Computed values

When a free-standing (001) slab of polar orthorhombic (Pca21) HfO2 with 6 cation layers (polar axis c, 1×2 cell, with 2 × (OH⁻ added on the positive face and H⁺ added on the negative face), doped with 1 Nb for Hf and 1 N for O per 52 Å² cell, dopants in the outermost cation layer at the polarization's negative face) is calculated with LDA on r²SCAN+rVV10 geometries (remark: not checked against measurements), the solution energy (taking up monoclinic NbON and giving off monoclinic HfO2) is -0.426 eV per Nb.